First-principles data

HSE06 on r2SCAN geometries predicts that an O atom (bonded to 2 In and 1 Zn at 2.06 to 2.20 Å) in amorphous multicomponent oxide with In, Ga and Zn cations in a mole ratio of 4:1:1 (melt-quench model no. 7, without defects) (remark: such values missed their lab check; a learned potential made the glass) has a quadrupole coupling C_Q of ¹⁷O of -3.35 MHz.
LAK on r2SCAN geometries predicts that an O atom (bonded to 3 In and 1 Ga; 3.99 Å from the defect) at an O vacancy (charge +2; the missing O was bonded to 3 In and 1 Ga; nearest metals In at 2.0 Å, In at 2.0 Å, Ga at 2.2 Å, In at 2.6 Å and Ga at 3.7 Å) in amorphous In-Ga oxide (In:Ga = 3:1) (remark: such values missed their lab check; a learned potential made the glass) has a quadrupole coupling C_Q of ¹⁷O of -2.35 MHz.
HSE06 on r2SCAN geometries gives an O atom (bonded to 1 In, 1 Ga and 2 Zn at 1.88 to 2.23 Å) in amorphous multicomponent oxide with In, Ga and Zn cations in a mole ratio of 2:1:3 (melt-quench model no. 4, without defects) (remark: such values missed their lab check; a learned potential made the glass) a quadrupole coupling C_Q of ¹⁷O of 2.93 MHz.
r²SCAN gives an O atom (bonded to 3 In; 2.84 Å from the defect) at an O vacancy (charge +2; the missing O was bonded to 4 In; nearest metals In at 2.1 Å, In at 2.2 Å, In at 2.5 Å, In at 2.6 Å and Zn at 3.4 Å) in amorphous multicomponent oxide with In, Ga and Zn cations in a mole ratio of 10:1:1 (remark: such values missed their lab check; a learned potential made the glass) a quadrupole coupling C_Q of ¹⁷O of 5.31 MHz and a field-gradient asymmetry η of 0.24.
r²SCAN predicts that an O atom (bonded to 3 In and 1 Zn; 2.53 Å from the defect) at an O vacancy holding two H (charge +2; as one H on metal and a hydroxyl; the missing O was bonded to 2 In and 2 Zn; nearest metals In at 1.9 Å, Zn at 2.1 Å, Zn at 2.2 Å, In at 2.6 Å and Zn at 3.7 Å) in amorphous In-Ga-Zn oxide (In:Ga:Zn = 5:1:3) (remark: such values missed their lab check; a learned potential made the glass) has a quadrupole coupling C_Q of ¹⁷O of -2.05 MHz and a field-gradient asymmetry η of 0.14.
HSE06 on r2SCAN geometries predicts that an O atom (bonded to 1 Ga and 3 Zn at 1.89 to 2.04 Å) in amorphous gallium zinc oxide with an atomic Ga:Zn ratio of 1:2 (melt-quench model no. 6, without defects) (remark: such values missed their lab check; a learned potential made the glass) has a quadrupole coupling C_Q of ¹⁷O of -2.93 MHz.
LAK on r2SCAN geometries gives an O atom (bonded to 1 In and 2 Ga; 3.95 Å from the defect) at an O vacancy holding two H (charge +2; as one H on metal and a hydroxyl; the missing O was bonded to 1 In and 2 Ga; nearest metals Ga at 1.9 Å, Ga at 2.2 Å, In at 2.8 Å, In at 3.4 Å and In at 3.5 Å) in amorphous In-Ga-Zn oxide (In:Ga:Zn = 3:1:1) (remark: such values missed their lab check; a learned potential made the glass) a quadrupole coupling C_Q of ¹⁷O of 3.76 MHz.
r²SCAN predicts that an O atom (bonded to 3 Ga; 2.40 Å from the defect) at an O vacancy holding one H (charge -1; as H on metal; the missing O was bonded to 3 Ga; nearest metals Ga at 1.6 Å, Ga at 1.7 Å, Ga at 2.1 Å, Ga at 3.2 Å and Ga at 3.6 Å) in amorphous gallium zinc oxide with an atomic Ga:Zn ratio of 5:1 (remark: such values missed their lab check; a learned potential made the glass; metals trap two of the electrons) has a quadrupole coupling C_Q of ¹⁷O of 6.03 MHz and a field-gradient asymmetry η of 0.07.
r²SCAN predicts that an O atom (bonded to 2 In and 2 Zn; 2.86 Å from the defect) at an O vacancy holding one H (charge +1; as H on metal; the missing O was bonded to 2 In and 2 Zn; nearest metals Zn at 1.9 Å, In at 2.0 Å, Zn at 2.3 Å, In at 2.4 Å and Zn at 3.3 Å) in amorphous In-Zn oxide (In:Zn = 1:2) (remark: such values missed their lab check; a learned potential made the glass; the sign means little, as η is near 1) has a quadrupole coupling C_Q of ¹⁷O of 2.14 MHz and a field-gradient asymmetry η of 0.98.
LAK on r2SCAN geometries predicts that an O atom (bonded to 2 In and 1 Ga; 2.54 Å from the defect) at an O vacancy with one H 2.4 Å away (charge -1; as H on metal; the missing O was bonded to 3 Ga; the metals nearest to the vacant site are Ga at 1.4 Å, Zn at 2.0 Å, Ga at 2.3 Å, Zn at 3.0 Å and Ga at 3.2 Å) in amorphous multicomponent oxide with In, Ga and Zn cations in a mole ratio of 1:2:1 (remark: such values missed their lab check; a learned potential made the glass; metals trap two of the electrons, and in HSE06 such forms are almost never as stable as charge +1) has a quadrupole coupling C_Q of ¹⁷O of 5.05 MHz.
r²SCAN predicts that an O atom (bonded to 3 In; 3.44 Å from the defect) at interstitial H (charge -1; as H on metal; nearest metals Zn at 1.6 Å, Zn at 1.8 Å, Zn at 2.9 Å, In at 2.9 Å and In at 3.1 Å) in amorphous indium zinc oxide with an atomic In:Zn ratio of 2:1 (remark: such values missed their lab check; a learned potential made the glass; usually not the lowest form at this charge) has a quadrupole coupling C_Q of ¹⁷O of 4.40 MHz and a field-gradient asymmetry η of 0.41.
LAK on r2SCAN geometries gives an O atom (neighbours Zn at 1.91 Å (which has 4 O), Zn at 1.96 Å (4 O), Zn at 2.02 Å (4 O), Zn at 2.02 Å (3 O); 2.6 Å from the defect) at an O vacancy holding one H (charge -1; as H on metal; the missing O was bonded to 4 Zn; nearest metals Zn at 1.7 Å, Zn at 1.8 Å, Zn at 1.9 Å, Zn at 2.1 Å and Zn at 3.2 Å) in amorphous indium zinc oxide with an atomic In:Zn ratio of 1:5 (remark: such values missed their lab check; a learned potential made the glass; it may ionize in a larger cell; metals trap two of the electrons, and in HSE06 such forms are almost never as stable as charge +1; the sign means little, as η is near 1) a quadrupole coupling C_Q of ¹⁷O of -2.38 MHz and a field-gradient asymmetry η of 0.98.
HSE06 on r2SCAN geometries predicts that an O atom (bonded to 1 Ga and 2 Zn; 3.00 Å from the defect) at an O vacancy holding one H (charge +1; as H on metal; the missing O was bonded to 2 Ga and 1 Zn; nearest metals Ga at 1.5 Å, Ga at 2.1 Å, Zn at 2.3 Å, Ga at 3.3 Å and Ga at 3.4 Å) in amorphous gallium zinc oxide with an atomic Ga:Zn ratio of 1:1 (remark: such values missed their lab check; a learned potential made the glass; the sign means little, as η is near 1) has a quadrupole coupling C_Q of ¹⁷O of 4.41 MHz.
r²SCAN predicts that an O atom (bonded to 4 Ga; 2.64 Å from the defect) at interstitial H (charge -1; as H on metal; nearest metals Ga at 1.6 Å, Ga at 2.1 Å, In at 2.9 Å, Ga at 3.0 Å and Ga at 3.0 Å) in amorphous In-Ga oxide (In:Ga = 1:5) (remark: such values missed their lab check; a learned potential made the glass; usually not the lowest form at this charge) has a quadrupole coupling C_Q of ¹⁷O of -1.81 MHz and a field-gradient asymmetry η of 0.37.
LAK on r2SCAN geometries predicts that an O atom (neighbours Ga at 1.89 Å (which has 4 O), Ga at 1.91 Å (4 O), Ga at 2.01 Å (5 O); 1.68 Å from the defect) at an O vacancy (charge +2; the missing O was bonded to 3 Ga; nearest metals Ga at 1.6 Å, Ga at 2.0 Å, Ga at 2.1 Å, Ga at 3.6 Å and Ga at 3.6 Å) in amorphous Ga2O3 (remark: such values missed their lab check; a learned potential made the glass; includes a lasting rearrangement of the glass) has a quadrupole coupling C_Q of ¹⁷O of 6.12 MHz and a field-gradient asymmetry η of 0.34.
r²SCAN predicts that an O atom (bonded to 1 Ga and 2 Zn; 3.45 Å from the defect) at an O vacancy (charge +2; the missing O was bonded to 2 Ga and 1 Zn; nearest metals Zn at 2.6 Å, Zn at 3.0 Å, Ga at 3.1 Å, Ga at 3.2 Å and Ga at 3.6 Å) in amorphous gallium zinc oxide with an atomic Ga:Zn ratio of 2:1 (remark: such values missed their lab check; a learned potential made the glass) has a quadrupole coupling C_Q of ¹⁷O of 4.92 MHz and a field-gradient asymmetry η of 0.63.